Simulation summary

We ran r2SCAN+rVV10 on the reaction SiHCl(g) → SiHCl* (addition to dangling bonds; the Si atom bridges the two sites) at the two atoms of one dimer (bare Si and bare Si) on otherwise chlorine-terminated Si(001)-2×1 surface (2.36 nm² supercell) and found that its zero-point correction to the reaction energy (from the separated reactants to the product) is 0.11 eV.
When the reaction SiH3CH3(g) → SiH2CH3* + H* (dissociative adsorption; SiH2CH3 goes to the Ge atom and H to the Si atom) at neighbouring atoms of two dimers in one row (bare Si and bare Ge) on clean Si(001)-2×1 (2.36 nm² cell) is calculated with r2SCAN+rVV10 (remark: a state with two lone dangling bonds may have a lower, spin-polarized form), the ZPE contribution to the overall reaction energy, from the separated reactants to the product is 0.04 eV.